Computed values

Within r2SCAN with HSE06 band edges, the point defect Ni_Zn in Zn2VN3 [No. 36] (remark: further charges may be stable) is found to have a number of unpaired electrons in the +1 charge state of 3, a number of unpaired electrons in the 0 charge state of 2 and a number of unpaired electrons in the -1 charge state of 1.